Computed values

Nb5Si3 (space group I4/mcm), dilute Sb solute by r2SCAN => enthalpy of dissolution per Sb atom -0.88 eV, enthalpy of solution of Sb at saturation 0.14 eV, Sb solute misfit volume ΔV 8.1 Å³
cubic CaSiO3 perovskite (space group Pm-3m) by r2SCAN+U ΔSCF, scaled to measurement => estimated energy of the first Ce³⁺ 4f–5d absorption band 4.36 eV
Ca3Al3SbSi2O14 (space group P321) by r2SCAN+U ΔSCF, scaled to measurement => estimated energy of the first Ce³⁺ 4f–5d absorption band 3.64 eV
Nb5S2 (space group I4/mmm) by r2SCAN => total magnetic moment per atom 0.00 μB/atom
Ti-Pd compound TiPd5 (space group Cmmm) by r2SCAN => bulk modulus B 188 GPa
lanthanum gold germanide La2Au3Ge (space group Fmmm), (111) facet by r2SCAN => surface energy σ 0.86 J/m²
zinc aluminum selenide Zn3Al2Se6 (space group C2) by HSE06 => calculated smallest valence-to-conduction band separation at the same k-point 2.87 eV, calculated band-gap energy (incl. SOC) 2.75 eV, density ρ 4.56 g/cm^3, E_hull (compound itself excluded from the hull) 17 meV atom⁻¹
Na-Pd compound NaPd2 (space group Fd-3m), (111) facet by r2SCAN => surface energy σ 1.05 J/m²
barium niobium oxide Ba3Nb16O23 (space group Cmmm), C in an interstitial position by r2SCAN => binding energy of a single interstitial C atom 0.31 eV, volume change on inserting one C atom 6.4 Å³, change in total magnetic moment of the cell on adding one C atom 0.00 μ_B
Cu2CdSnSe2S2 (space group C2), C in an interstitial position by r2SCAN, against HSE06's band edges => donor CTL below the CB minimum 0.71 eV, trap depth of the deepest defect level, relative to the nearest band edge 0.15 eV
niobium nickel selenide NbNi2Se3 (space group P2_1/m) by r2SCAN+rVV10 => elongation of the equilibrium crystal shape 1.33, particle flatness (Wulff model) 3.71, largest {hkl} Wulff area fraction 61 %, weighted surface energy of the Wulff shape 0.432 J/m², nanoparticle formation energy (size 5 nm) -0.535 eV per atom, equilibrium morphology sphericity 0.67
clinopyroxene MnGeO3, (110) facet by r2SCAN+U => ionization potential (IP) 5.94 eV